Calculated properties

crystal; method; remark; energy per atom to add monolayer 1 from the unstrained bulk metal (negative if it wets) [eV]; energy per atom to add monolayer 2 from the unstrained bulk metal [eV]; energy per atom to add monolayer 3 from the unstrained bulk metal [eV]; change in surface energy from the first monolayer, against the bulk metal [J/m²]
Pd on Zn(0001) in pseudomorphic registry; r²SCAN+rVV10; "this method missed its lab check on wetting; this method wrongly makes the bulk metal magnetic"; 0.15; 0.15; 0.17; 0.40